hexagonal KSc12Te15 (space group No. 189) was studied in r2SCAN+rVV10, where its total magnetic moment per atom equals 0.00 μ_B/atom.